Simulation summary

* reaction cyclo[CH2CH2CH2CHCHCH]* → chd* + H* on Si-terminated C49-TiSi2(021) (axes a < c < b), chd: 1,3-cyclohexadiene: RPBE//rev-vdW-DF2 (remark: not checked against measurements; the surface itself rearranges) surface reaction energy ΔE, each adsorbate in its own cell 0.11 eV
* SiCl2I(a) → SiClI(a) + Cl(a) on NiSi(111)-Ni/Si: RPBE//rev-vdW-DF2 (remark: not checked against measurements; the surface itself rearranges; a bond is so stretched that an adsorbate may be little more than its pieces) surface reaction energy ΔE, each adsorbate in its own cell -0.61 eV
* hydrogenated amorphous silicon carbonitride (SiCN:H) with 39% H (modelled as Si36N22C28H54), reaction Si-N + HF → Si-F + H-N of one molecule with one Si-N bond, at one 1.76 Å bond picked for a low transition state, with the attacked Si bonded to 1 H, 1 N and 2 C, and the leaving N to 3 Si at angles of 106° and 117° to the bond: r2SCAN on r2SCAN+rVV10 geometries (remark: the same calculation in r2SCAN+rVV10 missed its lab check on reaction energies; the glass is a bond-switching model) Δ_rE relative to the infinitely separated molecule and glass, negative if exoergic -1.18 eV
* dissociation of adsorbed cyclo[CCHCH(O)CHCHCH] into cyclo[CCCH(O)CHCHCH]* and H* on Ru(10-15): rev-vdW-DF2 (remark: not checked against measurements) surface reaction energy ΔE, each adsorbate in its own cell -0.45 eV